Simulation summary

RhIn on ZnO(000-1); r2SCAN with HSE06 band edges (remark: this method failed its lab check); electron barrier: 0.58 eV; hole barrier: 1.92 eV
Ga₂O₃ (011̄2) [R3̄c] with a Nb₅Te₄ (110) [I4/m] overlayer; r2SCAN+rVV10 with HSE06 band edges (remark: this method failed a lab check: a barrier's change between two metals on one substrate); electron barrier: 0.55 eV; hole barrier: 4.09 eV
TaN (110)/Sb₂Te₃ monolayer; r2SCAN+rVV10 with HSE06 band edges (remark: the sheet didn't stay whole; this method failed a lab check: a barrier's change between two contacts, against spectra); electron barrier: 0.076 eV; hole barrier: 0.658 eV
CoF₂ (101) [P4₂/mnm] with a TiAl₃ (101) [I4/mmm] overlayer; r2SCAN+rVV10 with HSE06 band edges (remark: this method failed a lab check: a barrier's change between two metals on one substrate); electron barrier: 2.37 eV; hole barrier: 2.60 eV
a-La₀.₇Ta₀.₃O₁.₈/InP insulator-semiconductor interface; r2SCAN with hybrid band edges (remark: a learned potential made the glass; this method failed its lab check); electron barrier: 2.581 eV; hole barrier: 1.76 eV
WIr₃/diamond (100) stack; r2SCAN with HSE06 band edges (remark: this method failed its lab check); electron barrier: 4.49 eV; hole barrier: 0.80 eV
AlN (101̄0) [P6₃mc] with a Ta₂C (101̄0) [P3̄m1] overlayer; r2SCAN+rVV10 with HSE06 band edges (remark: this method failed a lab check: a barrier's change between two metals on one substrate); electron barrier: 2.59 eV; hole barrier: 3.06 eV
GdSi/SiGe (110) stack; r2SCAN with HSE06 band edges (remark: 4f levels left out); electron barrier: 0.63 eV; hole barrier: 0.40 eV
P6/mmm YSi2(11-20) on P-3m1 La2O3(01-11); r2SCAN+rVV10 with HSE06 band edges (remark: this method failed a lab check: a barrier's change between two metals on one substrate); electron barrier: 2.01 eV; hole barrier: 3.26 eV
LaPd₅/Si (100) stack; r2SCAN with HSE06 band edges (remark: this method failed its lab check); electron barrier: 0.50 eV; hole barrier: 0.62 eV
P6/mmm MgB2(10-10) on C2/m MgV2O6(001); r2SCAN+rVV10 with HSE06 band edges (remark: this method failed a lab check: a barrier's change between two metals on one substrate); electron barrier: 0.52 eV; hole barrier: 3.46 eV
BeCu/AlGaN₂ (0001) stack; r2SCAN with HSE06 band edges (remark: this method failed its lab check); electron barrier: 0.85 eV; hole barrier: 3.33 eV